Simulation summary

crystal & symmetry & system & theory & γ$_{surf}$ [J m⁻²] \\
\hline
Al$_{3}$NiY$_{3}$Zn$_{2}$ & P$\bar{6}$2m & (10$\bar{1}$0) surface plane, d$_{slab}$ = 6.0 Å & r2SCAN & 1.4 \\